According to r²SCAN, an O atom (of a hydroxyl; neighbours Zn at 2.01 Å (which has 4 O), In at 2.28 Å (6 O), In at 2.30 Å (5 O); H at 0.987 Å; 0.99 Å from the defect) at interstitial H (charge +1; as a hydroxyl; nearest metals Zn at 2.4 Å, In at 2.6 Å, In at 2.7 Å, Zn at 2.9 Å and Zn at 3.0 Å) in melt-quenched amorphous InGaZnO₄ (quench rate 3 K/ps) (remark: not checked against measurements; a learned potential made the glass; without the cell's charged background, about 0.2 eV higher per unit of positive charge; with the core hole its sign may differ) has an O 1s binding energy shift in the initial-state approximation, relative to the O mean in the pristine film of 1.25 eV and an O 1s binding energy shift without final-state effects, relative to the same atom in the absence of the defect of 1.49 eV.